First-principles data

At the r²SCAN level, MgMo6S8 (P-1) shows a net magnetic moment μ of 0.00 μB/atom. According to r2SCAN+rVV10, LaGeTe (I4/mmm) has an average volume per atom of 28.4 Å^3/atom. At the r2SCAN+rVV10 level, the (10-13) surface of LiRaPt2Al2 (P63/mmc) shows a surface energy γ of 1.07 J/m2. At the r²SCAN level, ZnSc2O4 (Fd-3m) shows a theoretical VBM–CBM gap of 3.66 eV. At the r²SCAN level, Cu2ScInO4 (P2/m) shows a net magnetic moment μ of 0.00 μB/atom. At the r2SCAN level, beryllium-doped BAs with a dopant concentration of 10^19.34 cm⁻³, grown at 900 °C with anion share 1 and a hydrogen partial pressure of 10^0 bar (remark: an upper limit) shows a log₁₀ of the concentration of compensating charges in cm⁻³ of 12. At the GGA-PBEsol level, Ni31Ge5Si7 (P321) shows an average volume per atom of 10.9 Å^3/atom. At the r2SCAN+rVV10 level, Zr2MoRh (Fm-3m) shows a net magnetic moment μ of 0.00 μB/atom.